Simulation summary

| formula | symmetry | method | result |
|---|---|---|---|
| K3CeV2O8 | P-3m1 | r2SCAN+U | net magnetization 0.048 T |
| Eu₆UO₁₂ | R3̄, rhombohedral | r2SCAN | formation energy relative to the convex hull 0.0 meV per atom; cohesive energy 6.06 eV/atom; density 7.89 g/cm³; formation energy per atom including spin-orbit coupling -3.322 eV/atom |
| Ga₃I₂Br | Cmcm, orthorhombic | r2SCAN+rVV10 | magnitude of e²qQ/h at the Br site 209 MHz; highest-frequency Br NQR line 104 MHz |
| TlTaPS₅ | C2/m, monoclinic | r2SCAN+rVV10 | mean net atomic charge of Tl from Bader analysis 0.69 e; mean net atomic charge of Ta from Bader analysis 1.88 e; mean net atomic charge of P from Bader analysis 1.64 e; mean net atomic charge of S from Bader analysis -0.84 e |
| MnNi3Rh4 | Pmma | r2SCAN | E_f -0.06 eV/atom |
| CaAgP | P2₁/m, monoclinic | r2SCAN | hole eff. mass (b direction) 0.077 mₑ; mh* at 4° from [101̄] 0.43 mₑ; hole effective mass at 26° from the a* axis 0.73 mₑ |
| Ag₂HgIBr₃ | Cm, monoclinic | r2SCAN+rVV10 | V/N 28.2 Å^3/atom |
| Ca₂AcNbO₆ | Pc, monoclinic | r2SCAN | V/N 14.0 Å^3/atom |
| CePtSb | F4̄3m, cubic | r2SCAN+rVV10 | nearest-neighbour bond length d(Ce–Pt) 2.91 angstrom; nearest-neighbour bond length d(Pt–Sb) 2.91 angstrom |
| AgZnF4 | P21/c | r2SCAN | band gap pressure coefficient -6.8 meV/GPa; calculated band gap volume deformation potential 0.55 eV; calculated direct-gap volume deformation potential aV 0.36 eV; d(log moment)/d(log volume) 0.31; bulk modulus (K) 81.7 GPa |
| Y₃ZnN | Cmcm, orthorhombic | r2SCAN | total magnetic moment per atom 0.18 μ_B/atom |
| Ni2Pd2Zn3 | R-3m | r2SCAN | maximum ρλ over the transport axes 10.7 ×10⁻¹⁶ Ω m² |